| formula | space group | system | method | remark | result | measured |
|---|---|---|---|---|---|---|
| rock-salt CaS | Fm-3m | +6.75% shear strain between [110] and [001] | GW (G0W0@PBE) | - | calculated bandgap 3.98 eV | unstrained CaS (Fm-3m): band gap = 4.4 eV (indirect) |
| SrAg2ZrS4 | Cmm2 | - | PBE | - | lowest Γ-point phonon frequency excluding acoustic modes (imaginary reported as negative) 41.99 cm^-1 | - |
| ordered Hf0.75Ti0.25S2 | P2/m | - | PBE+D3(BJ) | - | enthalpy of formation -1.61 eV atom⁻¹ | - |
| cinnabar HgTe | P3121 | at 4 GPa | PBEsol | - | volume change -9.997 % | - |
| Rh2CdGe3 | Fmm2 | - | PET-MAD-S 1.6 (machine-learned potential) | - | volume 16.6 A^3/atom | - |
| hexagonal perovskite RbNiCl3 | - | -3% biaxial strain in the (0001) plane | PET-OMat-S (machine-learned potential) | without LO-TO splitting | maximum zone-center phonon frequency (no LO-TO splitting) 280 cm^-1 | - |
| BiSb3Se3Te3 | R3m | +1.6% biaxial strain in the (001) plane | HSE06 | doubtful: the step to a band edge, which was taken from another method's bands, may not hold here | calculated bandgap 0.21 eV | - |
| ordered MgSn0.5Ge0.5O3 | R3 | - | MACE-MPA-0 (machine-learned potential) | - | C44 69.05 GPa; Poisson's ratio (Voigt–Reuss–Hill average) 0.272; vL (polycrystal) 7.093 km s⁻¹; shear sound speed (polycrystalline) 3.968 km s⁻¹; θD^el 593.1 K | - |
| CrMoC2 | P4/mmm | on the lattice of CrTaC2 | revPBE | - | density of states within about 0.2 eV of the Fermi energy 0.458 states/eV per atom; Fermi velocity averaged over the Fermi surface 3.907 10⁵ m/s; DOS spin polarization near EF -2.70 %; shear modulus (VRH average) 132.5 GPa; VRH Young's modulus 329.8 GPa; C11 409.1 GPa | - |
| ordered Ge0.125Si0.875C | P3m1 | +1.5% uniaxial strain along [0001] | GFN1-xTB (tight binding) | - | volume 11.5 A^3/atom | - |
| CrVBi2 | P-3m1 | - | PBEsol | - | unit-cell edge length a 4.056 angstrom; c 6.107 angstrom; mass per unit volume 9.942 g/cc; average nearest-neighbour interatomic distance 2.788 angstrom; minimum first-shell coordination distance d_min of Bi 2.781 angstrom; longest Bi bond length in the first coordination shell 2.810 angstrom | - |
| TaPd5 | F-43m | - | PBE | - | mass per unit volume 12.32 g/cc; average nearest-neighbour interatomic distance 2.718 angstrom; unit-cell edge length a 7.271 angstrom; average distance from the Ta site to its 16 nearest neighbors 3.048 angstrom | - |